Computed values

According to optB88-vdW//rev-vdW-DF2, the reaction Al(dmap)(CH3)2* → Al(CH3)2* + dmap* on Al-terminated θ-CuAl2(001) (dmap: 1-dimethylamino-2-propoxide) (remark: the same calculation in rev-vdW-DF2 missed its lab check) has a transition-state energy relative to the adsorbed reactant of 1.01 eV and a transition-state energy relative to the gas-phase reactant of -0.76 eV. At the RPBE//rev-vdW-DF2 level, bond scission in CHOH* to give CH* and OH* on a β-Mo₂N(001) slab terminated by Mo and N atoms (remark: the program warned about an electronic state; the saddle has no imaginary mode on a rigid slab) shows a transition-state energy relative to the adsorbed reactant of 0.18 eV. According to RPBE//rev-vdW-DF2, Al(CH₃CH(CH₂)CH₃)(Me-amd)* → Al(CH₃CH(CH₂)CH₃)* + Me-amd* on the Al/Sc-terminated Al₃Sc(111) surface (Me-amd: N,N'-dimethylacetamidinate) (remark: DFT didn't follow the whole path) has a transition-state energy relative to the adsorbed reactant of 0.61 eV. According to optB88-vdW//rev-vdW-DF2, the reaction CHCHO* → CHCO* + H* on W(110) (remark: the same calculation in rev-vdW-DF2 missed its lab check) has a transition-state energy relative to the adsorbed reactant of 0.61 eV.